Calculated properties

According to HSE, O-vacancy defect in a-In-Ga-Zn-O of metal composition In:Ga:Zn = 1:4:1 (atomic) (average over 8 sites with 1 In + 2 Ga around the O site, EF at the CBM, relative to ½O2) (remark: a learned potential made the glass; not checked against measurements) has a formation energy in charge state +2 of 4.10 eV.
According to rev-vdW-DF2, Ru(C2H5)Cp adsorbed on Ru(10-15) (remark: this method missed its lab check) has an energy of formation from Ru(s), CH4(g) and H2(g) of 4.54 eV.
At the r²SCAN+rVV10//rev-vdW-DF2 level, SiCl2CH3 adsorbed on Cu(111) (remark: the same calculation in rev-vdW-DF2 missed its lab check) shows a formation energy referenced to gas-phase CH4, SiH4, HCl and H2 of -2.49 eV.
According to optB88-vdW//rev-vdW-DF2, AlH(N(CH3)2) on the Al/Rh-terminated RhAl(110) surface (remark: the same calculation in rev-vdW-DF2 missed its lab check) has a formation energy (reference phases: Al(s), CH4(g), NH3(g), H2(g)) of -0.55 eV.